Calculated properties

crystal & symmetry & case & theory & remark & result \\
\hline
ZrVSnSe$_{6}$ & #8 & 2D sheet, 1-layer & rVV10 & - & near-Fermi-level density of states (DOS, window half-width ≈ 0.2 eV) 0.486 states/eV per atom; maximum local spin moment 1.171 μ_B \\
CoCu2Al4 & Cm & (010) surface, 4.1 Å film & hybrid DFT (HSE06) & - & near-Fermi-level density of states (DOS, window half-width ≈ 0.2 eV) 0.259 states/eV per atom; maximum local spin moment 1.746 μ_B \\
Ca$_{2}$Pt$_{2}$Sn & #71 & (100) slab, 6.7 Å thick & r2SCAN+SOC & doubtful & near-Fermi-level density of states (DOS, window half-width ≈ 0.2 eV) 0.528 states/eV per atom \\
CoPt$_{4}$ & #166 & (10$\bar{1}$1) slab, 9.4 Å thick & DFT-PBEsol & - & near-Fermi-level density of states (DOS, window half-width ≈ 0.2 eV) 1.358 states/eV per atom; spin polarization near E$_{F}$ -12.19 %; maximum local spin moment 2.052 μ_B \\
Nb3WMo8 & Immm & (001) surface, 9.5 Å film & DFT (r2SCAN) & - & near-Fermi-level density of states (DOS, window half-width ≈ 0.2 eV) 0.783 states/eV per atom \\
EuPdGe$_{3}$ & #107 & (100) slab, 6.6 Å thick & DFT (r2SCAN) & - & near-Fermi-level density of states (DOS, window half-width ≈ 0.2 eV) 0.720 states/eV per atom; spin polarization near E$_{F}$ 42.75 %; maximum local spin moment 6.889 μ_B \\
MnCo$_{3}$Ga$_{4}$ & #123 & (110) slab, 9.9 Å thick & DFT-PBEsol & - & near-Fermi-level density of states (DOS, window half-width ≈ 0.2 eV) 0.744 states/eV per atom; spin polarization near E$_{F}$ -8.20 %; maximum local spin moment 3.119 μ_B \\
Au$_{3}$Ag & #194 & - & hybrid DFT (HSE06) & - & near-Fermi-level density of states (DOS, window half-width ≈ 0.2 eV) 0.265 states/eV per atom \\
HfCu$_{2}$ & #139 & - & vdW-DF-cx & - & near-Fermi-level density of states (DOS, window half-width ≈ 0.2 eV) 0.487 states/eV per atom; mean magnitude of the group velocity on the Fermi surface 2.816 10⁵ m/s \\
Ag2Al & P21/m & (010) surface, 8.9 Å film & r2SCAN+SOC & - & near-Fermi-level density of states (DOS, window half-width ≈ 0.2 eV) 0.291 states/eV per atom \\
La$_{2}$AgCu & - & (110) slab, ca. 8 Å thick & DFT-PBEsol & - & near-Fermi-level density of states (DOS, window half-width ≈ 0.2 eV) 1.205 states/eV per atom \\
Sc$_{3}$TaNb$_{2}$C$_{6}$ & #12 & (010) slab, 4.8 Å thick & r2SCAN+SOC & - & near-Fermi-level density of states (DOS, window half-width ≈ 0.2 eV) 0.480 states/eV per atom \\
TaNbCo2 & P21/m & (010) surface, 3.9 Å film & DFT-PBEsol & - & near-Fermi-level density of states (DOS, window half-width ≈ 0.2 eV) 1.111 states/eV per atom \\
BaGa$_{2}$Ge$_{2}$ & #164 & - & DFT (LDA) & - & near-Fermi-level density of states (DOS, window half-width ≈ 0.2 eV) 0.231 states/eV per atom \\
Ba$_{4}$Mg$_{3}$Ag & #123 & (110) slab, 8.9 Å thick & DFT-PBEsol & - & near-Fermi-level density of states (DOS, window half-width ≈ 0.2 eV) 1.161 states/eV per atom \\
NbW$_{4}$Mo & #156 & (11$\bar{2}$0) slab, 4.5 Å thick & r2SCAN+SOC & - & near-Fermi-level density of states (DOS, window half-width ≈ 0.2 eV) 1.043 states/eV per atom \\
Zr2SbP & P63/mmc & - & BEEF-vdW & - & near-Fermi-level density of states (DOS, window half-width ≈ 0.2 eV) 0.263 states/eV per atom \\
LaPdP & P63/mmc & - & SG4 & - & near-Fermi-level density of states (DOS, window half-width ≈ 0.2 eV) 0.362 states/eV per atom \\
Nb$_{2}$Te$_{3}$ & #11 & - & DFT (r2SCAN) & - & near-Fermi-level density of states (DOS, window half-width ≈ 0.2 eV) 0.461 states/eV per atom \\
La$_{3}$Ni$_{2}$Ge$_{2}$ & #71 & - & DFT (r2SCAN) & - & near-Fermi-level density of states (DOS, window half-width ≈ 0.2 eV) 0.760 states/eV per atom \\
MgPd$_{5}$Zn$_{2}$ & #139 & (100) slab, 6.1 Å thick & hybrid DFT (HSE06) & doubtful & near-Fermi-level density of states (DOS, window half-width ≈ 0.2 eV) 0.216 states/eV per atom \\
SrLa$_{4}$ & #139 & (101) slab, 11.0 Å thick & optB88-vdW & doubtful & near-Fermi-level density of states (DOS, window half-width ≈ 0.2 eV) 1.774 states/eV per atom \\
LaNiRuGe$_{2}$ & #119 & (100) slab, 8.1 Å thick & hybrid DFT (HSE06) & doubtful: the cells may differ in a second way, such as a distortion that only some of them made, so their differences needn't come from the stated change & near-Fermi-level density of states (DOS, window half-width ≈ 0.2 eV) 0.292 states/eV per atom \\
Ru2CuO6 & P42/mnm & (100) surface, 4.5 Å film & BEEF-vdW & - & near-Fermi-level density of states (DOS, window half-width ≈ 0.2 eV) 0.703 states/eV per atom \\